Calculated properties

## MnFe₂Ni₉ [No. 123]
GGA-PBEsol results
electronic density of states near the Fermi level (within about 0.4 eV): 0.775 states/eV per atom
near-E_F spin polarization: -40.70 %
max. atomic spin moment m_s: 3.570 μB

## In₂GaAl₃N₃As₃ [No. 8]
GGA-PBEsol results
electronic density of states near the Fermi level (within about 0.4 eV): 0.113 states/eV per atom

## 3C-SiC, +2% uniaxial strain along [001], other dimensions held
GGA-PBE results
wavenumber of the lowest-lying optical phonon at the Brillouin zone centre (negative if imaginary): 757.2 cm-1

## HfSiSe [No. 129], on the lattice of HfSiS
RPBE results
electronic density of states near the Fermi level (within about 0.2 eV): 0.153 states/eV per atom

## TiWVC₂ [No. 160], +1.2% biaxial strain in the (0001) plane
LDA results
electronic density of states near the Fermi level (within about 0.2 eV): 0.441 states/eV per atom

## Zr2Fe3Si [P63/mmc]
GGA-PBE results
formation energy from the elements: -0.55 eV per atom

## TlGaSSe [No. 156]
r2SCAN+rVV10 results
calculated bandgap: 0.41 eV

## LaH₂F [No. 191]
GGA-PBEsol results
mean atomic volume: 17.1 A^3/atom

## Ge3SSeTe [Cm], +0.8% uniaxial strain along [001]
GGA-PBE results
remark: doubtful: the gap is so narrow that the bands may be crossed or inverted
calculated bandgap: 0.11 eV

## Zr2CSn MAX phase [P63/mmc], +1.5% biaxial strain in the (0001) plane
SCAN results
electronic density of states near the Fermi level (within about 0.2 eV): 0.361 states/eV per atom

## W3MoS2Se6 [Pm], +1.5% uniaxial strain along [010]
LDA results
calculated smallest direct gap: 1.153 eV

## LaLuO3 [C2/m], -1.5% uniaxial strain along [010]
MACE-MPA-0 (machine-learned potential) results
total energy per atom referenced to zero strain: 0.940 meV per atom
tension-positive uniaxial stress: -1.326 GPa

## CaZnCl₄, free-standing 2D crystal, +0.75% biaxial strain in its plane
r²SCAN results
ionization potential (IP): 8.31 eV

## CdPb3O4 [P4mm], on the lattice of CdSn3O4
PBE+D3 results
remark: doubtful
effective mass of electrons: 0.77 m_0

## Ga₂TeSe [No. 164], -0.75% uniaxial strain along [1-100]
PBE+D3(BJ) results
total energy per atom referenced to zero strain: 0.404 meV per atom
tension-positive uniaxial stress: -0.559 GPa

## CsCu4As3 [P4/mmm]
PET-OMat-S (machine-learned potential) results
stiffness matrix element C44: 19.89 GPa
Poisson's ratio from the Hill-averaged bulk and shear moduli: 0.297
polycrystalline P-wave velocity: 3.166 km s⁻¹
v_t (polycrystal): 1.700 km s⁻¹
θ_D from the mean sound velocity: 204.7 K

## LiTi3S6 [P-3m1], on the lattice of LiMo3S6
RPBE results
calculated bandgap: 0.00 eV

## TiNbRu₄Al₂ [No. 25]
LDA results
electronic density of states near the Fermi level (within about 0.2 eV): 0.711 states/eV per atom

## Al₈Se₅S₃ [No. 6], +2.4% biaxial strain in the (001) plane
optB88-vdW results
effective mass of electrons: 0.47 m_0

## TaV₂W₃ [No. 65], -0.75% uniaxial strain along [100]
PET-OMat-S (machine-learned potential) results
mean atomic volume: 15.6 A^3/atom

## NaBi₂ [No. 227]
PET-OMat-S (machine-learned potential) results
mean atomic volume: 34.7 A^3/atom

## SrNi2Mn2O8 [R-3]
PBE+U results
mean atomic volume: 12.0 A^3/atom

## ZrTaSi₂ [No. 47]
GGA-PBE results
mean atomic volume: 16.9 A^3/atom

## Cd₅MgS₃Se₃ [No. 156]
GGA-PBEsol results
effective mass of electrons: 0.10 m_0